{"formula": "B1 MgO with 8 substitutional Zn on the Mg sublattice per 16-formula-unit supercell", "case": "one special quasirandom structure, stress-free geometry, space group P1, pseudocubic a ≤ b ≤ c, mechanically clamped single domain at 0 K", "xc": "r²SCAN+rVV10 with PBEsol's Born charges and ε∞", "remark": "this method missed its lab check; r2SCAN+rVV10 misses the rise in permittivity seen in real (Be,Mg)O films", "average static dielectric constant": 15.0, "static dielectric constant along a": 15.1, "b-axis static dielectric constant": 14.8, "c-axis static dielectric constant": 15.2}
{"formula": "rhombohedral LaAlO3", "case": "diffusion of interstitial vanadium, path: the lowest for long-range travel along one line, charge +2", "xc": "HSE06", "remark": "not checked against measurements", "activation barrier for hopping [eV]": 0.99}
{"formula": "cleavage of the Si–Br bond in SiH2(SiH3)–Br (a cluster model of halogen-etched silicon) by HF in aqueous solution", "case": "3 additional explicit water molecules, 1 M etchant, associative mechanism", "xc": "ωB97M-V/SMD//B3LYP-D4", "remark": "this method missed its lab check; rough, as its top isn't a saddle", "contribution of the gas-phase electronic energy to Δ‡G at T = 25 °C [kJ mol⁻¹]": -11.9, "continuum solvation component of the Gibbs free energy barrier at 25 °C [kJ mol⁻¹]": -9.1, "ZPE contribution to ΔG‡ at 25 °C [kJ mol⁻¹]": 6.8, "thermal contribution to the activation enthalpy (excluding zero-point energy) at 25 °C [kJ mol⁻¹]": 3.7, "entropic contribution (−TΔS‡) to the Gibbs free energy of activation at 25 °C [kJ mol⁻¹]": 39.7}
{"formula": "IrSi", "sg": "Pnma", "case": "Ca migration by the vacancy mechanism, on Si's site, paired with a vacancy of Si, axes b < a < c", "xc": "r2SCAN", "QB(Ca, TS) from Bader charge analysis [e]": 1.28, "transition-state calcium magnetic moment [μ_B]": 0, "defect relaxation volume in the saddle-point configuration [Å3]": 9.2, "minimum Ca-Ir distance at the transition state [Å]": 2.59, "minimum Ca-Si distance at the transition state [Å]": 2.79}
{"formula": "amorphous indium gallium zinc oxide with an atomic ratio of In:Ga:Zn = 2:1:3", "case": "O atom (bonded to 3 In and 1 Zn; 3.04 Å from the defect) at an O vacancy holding one H (charge +1; as H on metal; the missing O was bonded to 2 In, 1 Ga and 1 Zn; nearest metals Ga at 1.7 Å, In at 2.2 Å, In at 2.5 Å, Zn at 2.5 Å and Ga at 3.2 Å)", "xc": "LAK on r²SCAN geometries", "remark": "such values missed their lab check; a learned potential made the glass", "C_Q(¹⁷O) [MHz]": 2.57}
{"formula": "the reaction SiCl2OCH3* → CH3O* + SiCl2* on Si-terminated ZrSi2(021) (axes c < a < b)", "xc": "RPBE//rev-vdW-DF2", "remark": "not checked against measurements", "reaction energy at infinite separation of the adsorbed species [eV]": -0.22}
{"formula": "pristine CsCl-type NiAl crystal", "case": "strained in tension perpendicular to (112) at 0 K, lateral lattice vectors frozen, shear not allowed, minimal cell and hence no slip, tensile stress > 0", "xc": "r2SCAN", "axial stress at an applied strain of 30% [GPa]": 29.3, "axial stress at an applied strain of 33% [GPa]": 28.9}
{"formula": "rutile (TiO2)", "case": "nickel incorporated on the titanium sublattice (Ni_Ti), spin magnetic moments of 1 and 0 μB in charge states +1 and 0, respectively", "xc": "HISS", "remark": "one charge is never the lowest (negative U); the spin is unsure; the same atoms are lower as another defect; a lower electronic state was found; depends on the cell's size; the host also self-traps holes; from an extrapolated curve; such barriers missed their lab check, and real ones can be far lower", "classical hole capture barrier at charge 0 from the configuration coordinate diagram [eV]": 0.04, "Marcus activation energy for hole capture by the defect in charge state 0 [eV]": 0.03}
{"formula": "rutile GeO2, clean (110) surface", "case": "ordered monolayer of the sulfonic acid C12H26O3S (R-SO3H → RSO3* + H*, R = dodecyl, H* on a surface anion), 2-molecule cell, 3.74 molecules/nm²", "xc": "rev-vdW-DF2", "remark": "not checked against measurements; sensitive to the slab's thickness", "per-molecule reaction energy ΔEr (from the uncoated surface and gaseous reactant, ΔEr < 0 favorable) [eV]": -2.88, "reaction energy per unit area relative to the uncoated surface and gas-phase molecules (negative = favorable) [eV/nm²]": -10.8}
{"formula": "β-Si3N4(0001) functionalized with 6.0 NH2 and 6.0 NH per square nanometer", "case": "reaction Ga-N-H* + AlCl3 → Ga-N-AlCl2* + HCl (next cycle's ligand exchange; following N-H* + GaMe3 → N-GaMe2* + CH4 and then N-GaMe2* + NH3 → N-GaMe(NH2)* + CH4 and then N-GaMe(NH2)* + NH3 → N-Ga(NH2)2* + CH4; the grafted Ga is bonded to one N and one NH2 of the surface), 1.50 nm² surface cell", "xc": "RPBE//r²SCAN+rVV10", "remark": "r2SCAN+rVV10 missed its lab check on barriers; a higher saddle may lie on the way; other bonds change too", "largest minimum-to-saddle energy rise [eV]": 0.07, "ETS relative to the separated reactants [eV]": -1.36, "reverse activation energy (largest rise from a minimum to a saddle point) [eV]": 0.32, "effective activation barrier E_eff (maximum height of any state above any preceding state, desorption included) [eV]": 1.45}
{"formula": "short-circuited capacitor of tetragonal P4mm PbTiO3 (001) between a SrO-terminated SrRuO3(001) bottom electrode and an Au(001) top electrode", "case": "17 cation planes, TiO2-terminated, cubic perovskite SrRuO3 and fcc Au electrodes strained to the film, abrupt single-domain model, P down, planes numbered from the top interface", "xc": "r²SCAN+rVV10", "remark": "not checked against measurements; the top electrode is strained by up to 5.7%", "electronic density of states D(EF) in cation layer 7 [per eV per cation]": 1.4e-05, "electronic density of states D(EF) in cation layer 8 [per eV per cation]": 9.2e-06, "electronic density of states D(EF) in cation layer 9 [per eV per cation]": 1.2e-05, "electronic density of states D(EF) in cation layer 10 [per eV per cation]": 4.9e-05, "electronic density of states D(EF) in cation layer 11 [per eV per cation]": 0.00083, "electronic density of states D(EF) in cation layer 12 [per eV per cation]": 0.00045}
{"formula": "indium interstitial in amorphous Zr2Al2O7", "case": "charge 0 e, most stable site in each amorphous cell, cell-averaged", "xc": "DD-PBE0 on r²SCAN geometries", "remark": "not checked against measurements; a learned potential made the glass; charge or spin leaves the guest in some cells", "solution energy relative to an isolated In atom [eV]": 0.79}
{"formula": "monoclinic HfO2(-111), hydroxylated with 2.3 nm⁻² terminal OH, 2.3 nm⁻² bridging OH and 2.3 nm⁻² H2O", "case": "reaction O-H* + Ta(NMe2)5 → O-Ta(NMe2)4* + HNMe2 (first ligand exchange), surface cell area 1.31 nm²", "xc": "ωB97M-V//r²SCAN+rVV10", "remark": "r2SCAN+rVV10 missed its lab check on barriers; the path ends above the lowest product, and the step's own rise may be far lower", "ΔE‡_overall, largest rise from any state to a subsequent one, desorption step included [eV]": 0.83}
{"formula": "titanium silicide (TiSi2)", "sg": "Cmcm, #63", "case": "vacancy-mediated migration of indium, Si-site substitution plus Si vacancy, a < c < b cell convention", "xc": "r2SCAN", "Bader charge of In in the lowest-energy configuration [e]": 0.03, "magnetic moment of the indium atom in the minimum-energy configuration [μ_B]": 0, "defect relaxation volume in the ground state [Å3]": 3.9, "shortest In-Si distance in the lowest-energy state [Å]": 2.61, "shortest In-Ti distance in the lowest-energy state [Å]": 2.70}
{"formula": "wurtzite GaN", "sg": "P63mc", "case": "Zn on Ga's site next to a vacancy of Ga, net spin 0 μB at charge 0 and 1 μB at charge -1, in a metastable form at charge -1", "xc": "HSE06", "remark": "the same atoms are lower as another defect", "(0/1-) acceptor level above the valence band [eV]": 2.04, "(0/1-) acceptor level below the conduction band [eV]": 1.17}
{"formula": "non-crystalline In-Ga oxide of metal composition In:Ga = 1:2", "case": "O atom (neighbours Ga at 1.87 Å (which has 4 O), Ga at 1.88 Å (4 O), Ga at 1.91 Å (4 O)), defect-free, melt-quenched sample 5, broadened by 1 eV, energy scale aligned to the experimental peak of ZnO", "xc": "LAK with a full core hole on r²SCAN geometries", "remark": "not checked against measurements; a learned potential made the glass", "absolute height of the 1st of 2 peaks in the oxygen K-edge absorption spectrum [Mb]": 1.42, "O K-edge XANES peak height (absolute cross section, 2nd of 2 peaks) [Mb]": 1.08}
{"formula": "(001) face of silicon (2×1 structure, rest of the surface covered with H)", "case": "band of the Ge-B stretch of BH2 bonded to Ge and Si (mixed with the bend of SiH bonded to B and two Si; skeletal bend at SiH bonded to B and two Si; the lower in wavenumber of 2 such; one mode per cell) at the reacting site after the step BH3(g) → BH2* + H* (at the two atoms of one dimer (bare Si and bare Ge)), 2.4 nm² supercell", "xc": "PBEsol", "remark": "not checked against measurements; other bonds also changed, which the equation doesn't show; the product may have lower forms", "integrated IR absorption intensity per cell, polarised along the surface normal [km/mol]": 0.2}
{"formula": "reaction CuI* → Cu* + I* on Al-terminated θ-CuAl2(001) precovered with 19.2 H per nm²", "case": "1.46 nm² surface supercell", "xc": "r²SCAN+rVV10//rev-vdW-DF2", "remark": "the same calculation in rev-vdW-DF2 missed its lab check on clean surfaces' barriers; the layer rearranges into a higher form than its reference, and a lower one may exist; no saddle was found on the path", "peak energy of the proposed reaction pathway with respect to the adsorbed reactant [eV]": 0.66, "highest energy on the proposed pathway, referenced to products adsorbed on separate slabs [eV]": 0.74, "peak energy of the proposed reaction pathway with respect to the gaseous reactant [eV]": -3.37, "change in peak energy of the proposed reaction pathway from the clean surface, both referenced to the gas phase [eV]": 0.02}
{"formula": "cation-codoped polar orthorhombic HfO2 containing Y (3.12% of cation sites) and V (3.12% of cation sites)", "case": "cell and ions relaxed to zero stress, single Hf30YVO64 SQS cell, single-domain state, 1 along the long axis, 3 along P measured from the fluorite phase", "xc": "HSE06", "remark": "not checked against measurements", "e33 [C/m²]": -1.52, "e31 [C/m²]": -2.54, "e32 [C/m²]": -1.60, "e15 [C/m²]": -0.57, "e24 [C/m²]": 0.50}
{"formula": "monoclinic ZrO2", "case": "gold incorporated on the zirconium sublattice (Au_Zr), charge -1, atom: O with 1 Au at 1.96 Å and 2 Zr at 2.05 to 2.22 Å, 2.0 Å from the defect", "xc": "PBEsol ΔSCF on r²SCAN geometries", "remark": "such values missed their lab check", "O 1s binding energy shift with respect to the corresponding site in the pristine bulk [eV]": 0.20, "O 1s BE shift referenced to the mean over O sites in the pristine host [eV]": -0.02}
{"formula": "non-crystalline In-Ga oxide of metal composition In:Ga = 1:5", "case": "Ga atom (bonded to 5 O at 1.89 to 2.07 Å), no defects, quench #7", "xc": "HSE06 on r²SCAN geometries", "remark": "such values missed their lab check; a learned potential made the glass; the sign means little, as η is near 1", "⁷¹Ga QCC (C_Q) [MHz]": 10.6}
{"formula": "bare Cu(111)", "case": "In atom (bonded to 3 Cu of the surface) of reacted InI3 (split into In (on Cu) and 3 × I (on Cu)), coverage 1.14 per nm²", "xc": "RPBE ΔSCF on r²SCAN+rVV10 geometries", "remark": "not checked against measurements; other products may be lower", "In 3d5/2 BE shift from In with 3 bonded I neighbors in InI3 vapor (WF of the adsorbate-free surface added) [eV]": -3.42}
{"formula": "a single Co adatom at a B step (with a triangular microfacet) of Ti(0001)", "xc": "PBEsol", "adsorption energy difference between the foot of the step and the terrace (step minus terrace, negative if the step is favored) [eV]": -0.557}
{"formula": "two CdI2-type CaCl2 monolayers stacked antiparallel in AbC AcB stacking", "case": "stacking sequence read from the bottom up, capital letters denote anions", "xc": "LDA", "remark": "not checked against measurements", "interlayer gap Δz between the interfacial atomic planes [Å]": 2.767, "electrostatic potential jump from the vacuum below to the vacuum above [mV]": -88.5, "rigid-layer shear (C) mode frequency [1/cm]": 24.1, "layer-breathing mode (LBM) frequency for rigid layers [1/cm]": 42.4, "site-averaged interlayer electrostatic potential difference φ_upper − φ_lower [mV]": -83.9}